Within revTPSS, the lanthanum tin lead germanide La4SnPbGe4 [P4/m, no. 83] (remark: doubtful: it includes the strain energy of another functional's geometry) is found to have an energy of mixing from La2SnGe2 and La2PbGe2 in the P4/mbm structure of 1.509 meV/atom.